DFT results

We ran scalar-relativistic r2SCAN on the Cl–Cr pair (neutral atoms, isolated) (best candidate found for the electronic ground state) and found that its energy of the next electron configuration found above the lowest at 0.25 Å separation is 0.39 eV, its energy of the next electron configuration found above the lowest at 0.3 Å separation is 0.90 eV, its energy of the next electron configuration found above the lowest at 0.35 Å separation is 0.22 eV, its energy of the next electron configuration found above the lowest at 0.7 Å separation is 0.22 eV, its energy of the next electron configuration found above the lowest at 0.8 Å separation is 0.46 eV and its energy of the next electron configuration found above the lowest at 0.9 Å separation is 0.44 eV.
We ran r2SCAN meta-GGA on an O atom (bonded to 2 In, 1 Ga and 1 Zn at 1.87 to 2.37 Å) in a-InGaZnO (In:Ga:Zn = 2:1:2) (melt-quench model no. 4, without defects) (remark: such values missed their lab check; a learned potential made the glass) and found that its NQCC C_Q for ¹⁷O is -2.60 MHz and its electric field gradient asymmetry parameter is 0.45.